When GeSb2Se2Te2 in R-3m, no. 166 is calculated with r2SCAN meta-GGA, the unit-cell edge length a is 4.155 Å, the cell parameter along the c axis is 38.32 Å, the ρ is 6.341 g/cm3, the nearest-neighbor distance averaged over all atoms is 2.907 Å and the minimum interatomic distance is 2.813 Å.
When a neutral Mn vacancy in CaMg2MnSe4 in Fmmm, no. 69 (32-atom supercell) is calculated with LAK, the net spin magnetisation per cell is 3 μB and the highest spin magnetic moment among all atomic sites is 4.428 μB.
We ran DFT-LDA on MgBi2Te4 in R-3m, no. 166 (remark: doubtful: it includes the strain energy of another functional's geometry) and found that its E_form is -0.40 eV atom⁻¹.
We ran M11 on a neutral P-on-In antisite defect (next to 2 N) in In4NPAs2 in Pmm2, no. 25 (32-atom supercell) and found that its calculated largest gap near EF is 4.343 eV and its calculated gap between the highest occupied and lowest unoccupied levels is 4.343 eV.
When CmCdO2 in P4/mmm, no. 123 is calculated with DFT (PBEsol), the volume per atom is 14.7 Å3/atom.
We ran r2SCAN meta-GGA on the (10-10) surface of SrPd2In in P63/mmc (11.9 Å film) and found that its N(E) within ~0.2 eV of EF is 0.464 states/eV per atom.
When a (110)-oriented surface of Y5Ag in P4/mmm, no. 123 (d_slab = 5.0 Å) is calculated with r2SCAN+D3(BJ)+SOC, the surface energy γ is 1.06 J m⁻².
We ran HSE06 hybrid DFT on Ag substituting for In in Nb3In in Pm-3n (1 in 8) and found that its ΔE_sub is 1.09 eV.
We ran r2SCAN meta-GGA on a (110)-oriented surface of Sc4RhPd3 in P4/mmm, no. 123 (d_slab = 11.3 Å) and found that its nearest-neighbor distance averaged over all atoms is 2.745 Å, its separation of the film's two opposite outermost atomic planes is 9.291 Å and its minimum interatomic distance is 2.590 Å.
We ran DFT (PBEsol) on LaYZnAl in F-43m, no. 216 and found that its N(E) within ~0.4 eV of EF is 0.789 states/eV per atom.
When the (010) surface of V3Cr in Immm (8.3 Å film) is calculated with DFT (PBEsol), the N(E) within ~0.2 eV of EF is 1.283 states/eV per atom.
We ran DFT (PBEsol) on a (110)-oriented surface of TiRu5Al4 in P4/mmm, no. 123 (d_slab = 6.4 Å) and found that its surface energy γ is 2.60 J m⁻².